First-principles data

At the PET-OMat-S (machine-learned potential) level, Ti₂FeN (#194) shows a bulk modulus of 144 GPa.
At the PET-MAD-S 1.6 (machine-learned potential) level, Sc2AuAl (P4/mmm) shows a bulk modulus of 87 GPa.